Simulation summary

When BaAg<sub>7</sub>Zn<sub>5</sub> [Imm2, #44] is calculated with r2SCAN meta-GGA, the unscreened intraband plasma energy is 5.38 eV, the minimum Drude plasma frequency over polarization directions is 5.16 eV, the plasmonic quality factor −ε<sub>1</sub>/ε<sub>2</sub> at 633 nm is 1.4, the solar absorptance of an opaque sample is 22 %, the daylight transmission at 10 nm thickness is 32 % and the bandwidth of hyperbolic dispersion is 0.00 eV. When WNi<sub>9</sub>Ga<sub>2</sub> [P4/mmm, #123] is calculated with r2SCAN meta-GGA, the unscreened intraband plasma energy is 2.25 eV, the minimum Drude plasma frequency over polarization directions is 1.76 eV, the lowest plasmon excitation energy is 17.57 eV, the plasmonic quality factor −ε<sub>1</sub>/ε<sub>2</sub> at 633 nm is 0.28, the solar absorptance of an opaque sample is 35 % and the daylight transmission at 10 nm thickness is 16 %. When SrPdAuSi<sub>2</sub> [I-4m2, #119] is calculated with r2SCAN meta-GGA, the unscreened intraband plasma energy is 5.38 eV, the minimum Drude plasma frequency over polarization directions is 5.09 eV, the lowest plasmon excitation energy is 14.33 eV, the plasmonic quality factor −ε<sub>1</sub>/ε<sub>2</sub> at 633 nm is 0.39, the solar absorptance of an opaque sample is 41 % and the daylight transmission at 10 nm thickness is 43 %. We ran r2SCAN meta-GGA on LaMg<sub>3</sub>Co [P2<sub>1</sub>/m, #11] and found that its unscreened intraband plasma energy is 2.42 eV, its minimum Drude plasma frequency over polarization directions is 1.91 eV, its lowest plasmon excitation energy is 12.75 eV, its plasmonic quality factor −ε<sub>1</sub>/ε<sub>2</sub> at 633 nm is 0.33, its solar absorptance of an opaque sample is 36 % and its daylight transmission at 10 nm thickness is 21 %. We ran r2SCAN meta-GGA on Ta<sub>3</sub>SiS<sub>6</sub> [P6<sub>3</sub>/mcm, #193] and found that its unscreened intraband plasma energy is 2.67 eV, its minimum Drude plasma frequency over polarization directions is 1.36 eV, its lowest plasmon excitation energy is 21.60 eV, its solar absorptance of an opaque sample is 64 %, its daylight transmission at 10 nm thickness is 37 % and its bandwidth of hyperbolic dispersion is 0.00 eV. When ordered Mg<sub>0.75</sub>Zn<sub>0.25</sub>Ag [I4/mmm, #139] is calculated with r2SCAN meta-GGA, the unscreened intraband plasma energy is 8.25 eV, the minimum Drude plasma frequency over polarization directions is 8.04 eV, the lowest plasmon excitation energy is 8.06 eV, the plasmonic quality factor −ε<sub>1</sub>/ε<sub>2</sub> at 633 nm is 0.56, the solar absorptance of an opaque sample is 20 % and the daylight transmission at 10 nm thickness is 25 %. When NiPd<sub>2</sub>Zn<sub>4</sub> [I4/mmm, #139] is calculated with r2SCAN meta-GGA, the unscreened intraband plasma energy is 6.62 eV, the minimum Drude plasma frequency over polarization directions is 6.23 eV, the lowest plasmon excitation energy is 12.14 eV, the plasmonic quality factor −ε<sub>1</sub>/ε<sub>2</sub> at 633 nm is 0.85, the solar absorptance of an opaque sample is 30 % and the daylight transmission at 10 nm thickness is 35 %. We ran r2SCAN meta-GGA on Hf2ZrIn [P4/mmm] and found that its unscreened intraband plasma energy is 3.72 eV, its minimum Drude plasma frequency over polarization directions is 3.66 eV, its lowest plasmon excitation energy is 14.77 eV, its plasmonic quality factor −ε<sub>1</sub>/ε<sub>2</sub> at 633 nm is 0.34, its solar absorptance of an opaque sample is 38 % and its daylight transmission at 10 nm thickness is 24 %. When YScNiZn [F-43m, #216] is calculated with r2SCAN meta-GGA, the unscreened intraband plasma energy is 4.27 eV, the lowest plasmon excitation energy is 12.98 eV, the solar absorptance of an opaque sample is 42 %, the daylight transmission at 10 nm thickness is 38 % and the mean imaginary dielectric constant ε₂ due to interband transitions at wavelengths of 800 to 2500 nm is 25. When Ca<sub>2</sub>Au<sub>4</sub>Al<sub>3</sub>Ge [P-4m2, #115] is calculated with r2SCAN meta-GGA, the unscreened intraband plasma energy is 5.14 eV, the minimum Drude plasma frequency over polarization directions is 2.42 eV, the lowest plasmon excitation energy is 11.61 eV, the plasmonic quality factor −ε<sub>1</sub>/ε<sub>2</sub> at 633 nm is 1.2, the solar absorptance of an opaque sample is 28 % and the daylight transmission at 10 nm thickness is 31 %. We ran r2SCAN meta-GGA on AgSn2 [I4/mcm] and found that its unscreened intraband plasma energy is 7.11 eV, its minimum Drude plasma frequency over polarization directions is 7.01 eV, its lowest plasmon excitation energy is 12.16 eV, its plasmonic quality factor −ε<sub>1</sub>/ε<sub>2</sub> at 633 nm is 0.98, its solar absorptance of an opaque sample is 21 % and its daylight transmission at 10 nm thickness is 14 %. When Hf<sub>2</sub>PdPt [Pmn2<sub>1</sub>, #31] is calculated with r2SCAN meta-GGA, the unscreened intraband plasma energy is 3.02 eV, the lowest plasmon excitation energy is 14.77 eV, the solar absorptance of an opaque sample is 47 %, the daylight transmission at 10 nm thickness is 27 %, the bandwidth of hyperbolic dispersion is 0.00 eV and the mean imaginary dielectric constant ε₂ due to interband transitions at wavelengths of 800 to 2500 nm is 32.